crystal & case & method & remark & A$_{iso}$(¹⁷⁷Hf) [MHz] & ¹⁷⁷Hf anisotropic hyperfine parameter b (A∥ = a + 2b) [MHz] \\
\hline
ferroelectric orthorhombic hafnium(IV) oxide & carbon-scandium pair (C$_{\mathrm{O}}$–Sc$_{\mathrm{Hf}}$), charge 0, spin 1/2, on the O site with 3 Hf at a mean 2.10 Å, about C1 symmetry, nucleus: Hf with 7 O at 2.03 to 2.25 Å, 4.64 Å from the atom with the most spin & DD-PBE0 on HSE06 geometries & this charge is never the stable one; the electron may be partly the host's own; the isotropic part lacks core polarization & 10.8 & 0.57 \\